[r²SCAN+rVV10] BaCrSb (P4/nmm): bulk modulus B_0 = 41 GPa
[r²SCAN+rVV10] Bi2Sn3Se3 (Pm-3m): bulk modulus B_0 = 57 GPa
[DFT (r2SCAN)] Mg5NiTe8Zn2 (Imm2): bulk modulus B_0 = 41 GPa
[DFT (r2SCAN)] HgI2SeZn (Cm): bulk modulus B_0 = 18 GPa
[DFT (r2SCAN)] Fe10Ge2Lu (Immm): bulk modulus B_0 = 142 GPa
[DFT (r2SCAN)] H3Pr (Pmmn): bulk modulus B_0 = 78 GPa
[DFT (r2SCAN)] K3MoN3 (Cmcm): bulk modulus B_0 = 53 GPa
[r²SCAN+rVV10] In4BiSb3 (P2/m): bulk modulus B_0 = 22 GPa
[DFT (r2SCAN)] LiV2Mn6Ru16Al6Si (Fm-3m): bulk modulus B_0 = 229 GPa
[r²SCAN+U] Fe3MoO6 (Pna2_1): bulk modulus B_0 = 174 GPa
[r²SCAN+U] ZnCo3Sb4O14 (P63): bulk modulus B_0 = 112 GPa
[DFT (r2SCAN)] B8Nb3Sc (P6/mmm): bulk modulus B_0 = 273 GPa
[DFT (r2SCAN)] orthorhombic CdCu2GeS4: bulk modulus B_0 = 76 GPa
[DFT (r2SCAN)] Cu4MgO5 (I4/m): bulk modulus B_0 = 122 GPa
[r²SCAN+U] MgMn3O4 (P6_3mc): bulk modulus B_0 = 120 GPa
[r²SCAN+U] BCsFeO11P3 (Pnma): bulk modulus B_0 = 90 GPa